First-principles data

1. HfZrSe₂Te₂ (P2/m, #10): r²SCAN+D3(BJ) length of lattice vector a 6.579 Å, b 3.873 Å, unit-cell edge length c 6.691 Å, calculated density 6.660 g/cm3, mean nearest-neighbour (NN) spacing 2.743 Å, ∠(a, c) of the conventional cell 93.05 degrees
2. Zn₂Al₅ (C2/m, #12), ε_biax = +1.5% in the (001) plane: DFT (r2SCAN) length of lattice vector a 9.458 Å, b 2.887 Å, unit-cell edge length c 8.207 Å, calculated density 3.959 g/cm3, mean nearest-neighbour (NN) spacing 2.766 Å, minimum first-shell coordination distance d_min of Al 2.775 Å